La3Mg2Au3In [Amm2] was studied in r2SCAN, where its La 5d PDOS at EF (states/eV/La atom) equals 1.07, its La 4f PDOS at EF (states/eV/La atom) equals 0.13, its Au 5d PDOS at EF (states/eV/Au atom) equals 0.055, its In 5s PDOS at EF (states/eV/In atom) equals 0.040 and its In 5p PDOS at EF (states/eV/In atom) equals 0.71.